{"formula": "polar orthorhombic (Pca21) ZrO2 with Ca on 6.25% of the cation sites and Nb on 12.5% of the cation sites", "case": "stress-free, one quasi-random Zr26Nb4Ca2O64 cell", "xc": "PBEsol", "remark": "not checked against measurements", "B_VRH [GPa]": 194, "GH [GPa]": 93}
{"formula": "Ca-doped polar orthorhombic (Pca2_1) Hf0.5Zr0.5O2 with Ca on 3.12% of cation sites, compensating vacancies on 1.56% and uncompensated vacancies on 1.56% of the O sites", "case": "fully relaxed Zr16Hf15CaO62 supercell, one special quasi-random structure", "xc": "r2SCAN", "remark": "not checked against measurements", "B_VRH [GPa]": 209, "GH [GPa]": 102}
{"formula": "cation–anion codoped Pca2₁ ZrO2 (Y on 6.25% of cation sites, H on 3.12% of anion sites)", "case": "fully relaxed Zr30Y2O62H2 supercell, one special quasi-random structure", "xc": "r2SCAN", "remark": "not checked against measurements", "B_VRH [GPa]": 200, "GH [GPa]": 101}
{"formula": "La–Y co-doped polar o-phase Hf0.5Zr0.5O2 (Pca2_1) with La on 6.25% and Y on 6.25% of cation sites, compensated by vacancies on 3.12% of O sites", "case": "fully relaxed Hf14Zr14La2Y2O62 supercell, one special quasi-random structure", "xc": "LDA", "remark": "not checked against measurements", "B_VRH [GPa]": 219, "GH [GPa]": 90}
{"formula": "gadolinium-doped Hf0.75Zr0.25O2 in the polar Pca2_1 phase, Gd on 6.25% of cation sites with compensating V_O on 1.56% of O sites", "case": "fully relaxed Hf23Zr7Gd2O63 supercell, one special quasi-random structure", "xc": "HSE06", "remark": "not checked against measurements", "B_VRH [GPa]": 208, "GH [GPa]": 105}